Calculated properties

Compound, Space group, System, Method, Result
NbCoO₄ (601̄) surface, No. 12, spin-restricted, r²SCAN+U, surface energy γ 1.30 J/m2
SnTaTi₂, No. 63, -, DFT (r2SCAN), bulk modulus 144 GPa
NbSe₅, No. 63, -, r²SCAN+D4, calculated density 5.36 g/cm^3; decomposition energy ΔEd (compound minus competing phases) 66 meV per atom; total DOS at the Fermi energy 0.24 per eV per atom
La11Mg9Co4, Cmmm, -, DFT (r2SCAN), E_form -0.05 eV per atom